{"formula": "Pca2₁ ZrO2 with 6.25% Al on cation sites, compensated by vacancies on 1.56% of O sites", "case": "(001)-oriented film, ε = -1% (biaxial), one Zr30Al2O63 special quasirandom structure, monodomain, x1 along the long cell axis, x3 along P referenced to fluorite", "xc": "PBEsol", "remark": "not checked against measurements", "elastic constant C44 [GPa]": 63, "elastic constant C55 [GPa]": 57, "elastic constant C66 [GPa]": 100}
{"formula": "polar orthorhombic (Pca21) HfO2 with Gd on 3.12% of the cation sites and F on 1.56% of the anion sites", "case": "zero external stress, one Hf31GdO63F SQS supercell, one domain, index 1 for the long axis and 3 for the polar axis, pointing along P relative to fluorite", "xc": "r2SCAN+rVV10", "remark": "not checked against measurements", "elastic constant C44 [GPa]": 97, "elastic constant C55 [GPa]": 96, "elastic constant C66 [GPa]": 137}
{"formula": "polar orthorhombic HfO2 doped with 50% Zr (cation-site basis), dopant-ordered by filling adjacent cation planes perpendicular to the Pca2_1 c axis in turn", "case": "mechanically free, Hf16Zr16O64 cell, monodomain, long axis as 1, polarization as 3, sign of P taken from the fluorite reference", "xc": "HSE06", "remark": "not checked against measurements", "elastic constant C44 [GPa]": 95, "elastic constant C55 [GPa]": 88, "elastic constant C66 [GPa]": 130}
{"formula": "Pca2₁ HfO2 with 6.25% Sc on cation sites, compensated by vacancies on 1.56% of O sites", "case": "(111)-oriented film, ε = +3% (biaxial), one Hf30Sc2O63 special quasirandom structure, monodomain, x1 along the long cell axis, x3 along P referenced to fluorite", "xc": "PBEsol", "remark": "not checked against measurements", "elastic constant C44 [GPa]": 70, "elastic constant C55 [GPa]": 30, "elastic constant C66 [GPa]": 83}
{"formula": "Zr-doped o-HfO2 (Pca2₁) at 25% of the cation sites, with the dopants layered in successive adjacent cation planes perpendicular to b", "case": "mechanically free, Hf24Zr8O64 cell, monodomain, long axis as 1, polarization as 3, sign of P taken from the fluorite reference", "xc": "HSE06", "remark": "not checked against measurements", "elastic constant C44 [GPa]": 97, "elastic constant C55 [GPa]": 91, "elastic constant C66 [GPa]": 133}
{"formula": "Ge,Ti-codoped polar orthorhombic ZrO2 (Pca2₁) with 3.12% Ge and 3.12% Ti on the cation sites", "case": "zero external stress, one Zr30GeTiO64 SQS supercell, one domain, index 1 for the long axis and 3 for the polar axis, pointing along P relative to fluorite", "xc": "PBEsol", "remark": "not checked against measurements", "elastic constant C44 [GPa]": 75, "elastic constant C55 [GPa]": 68, "elastic constant C66 [GPa]": 107}
{"formula": "Pca2₁ HfO2 with 6.25% La on cation sites, compensated by vacancies on 1.56% of O sites", "case": "(111)-oriented film, ε = -3% (biaxial), one Hf30La2O63 special quasirandom structure, monodomain, x1 along the long cell axis, x3 along P referenced to fluorite", "xc": "LDA", "remark": "not checked against measurements", "elastic constant C44 [GPa]": 85, "elastic constant C55 [GPa]": 82, "elastic constant C66 [GPa]": 120}
{"formula": "polar orthorhombic (Pca21) ZrO2 with Gd on 6.25% of the cation sites and compensating vacancies on 1.56% of the O sites", "case": "(111) film at -2% biaxial strain, one quasi-random Zr30Gd2O63 cell, single domain, axis 1 the long one and 3 along the polarization as counted from fluorite", "xc": "PBEsol", "remark": "not checked against measurements; the polar phase is strongly distorted", "elastic constant C44 [GPa]": 57, "elastic constant C55 [GPa]": 57, "elastic constant C66 [GPa]": 89}
{"formula": "Pca2₁ HfO2 with 18.8% In on cation sites, compensated by vacancies on 4.69% of O sites", "case": "zero external stress, one Hf26In6O61 SQS supercell, one domain, index 1 for the long axis and 3 for the polar axis, pointing along P relative to fluorite", "xc": "r2SCAN+rVV10", "remark": "not checked against measurements", "elastic constant C44 [GPa]": 66, "elastic constant C55 [GPa]": 53, "elastic constant C66 [GPa]": 92}
{"formula": "Pca2₁ ZrO2 with 6.25% Lu on cation sites, compensated by vacancies on 1.56% of O sites", "case": "(111)-oriented film, ε = 0% (biaxial), one Zr30Lu2O63 special quasirandom structure, monodomain, x1 along the long cell axis, x3 along P referenced to fluorite", "xc": "PBEsol", "remark": "not checked against measurements", "elastic constant C44 [GPa]": 76, "elastic constant C55 [GPa]": 74, "elastic constant C66 [GPa]": 108}
{"formula": "Pca2₁ HfO2 with 6.25% Er on cation sites, compensated by vacancies on 1.56% of O sites", "case": "(001)-oriented film, ε = 0% (biaxial), one Hf30Er2O63 special quasirandom structure, monodomain, x1 along the long cell axis, x3 along P referenced to fluorite", "xc": "r2SCAN+rVV10", "remark": "not checked against measurements", "elastic constant C44 [GPa]": 92, "elastic constant C55 [GPa]": 87, "elastic constant C66 [GPa]": 126}
{"formula": "polar o-ZrO2 with 6.25% of the cations replaced by Ce", "case": "(001)-oriented film, ε = +1% (biaxial), one Zr30Ce2O64 special quasirandom structure, monodomain, x1 along the long cell axis, x3 along P referenced to fluorite", "xc": "LDA", "remark": "not checked against measurements", "elastic constant C44 [GPa]": 82, "elastic constant C55 [GPa]": 82, "elastic constant C66 [GPa]": 114}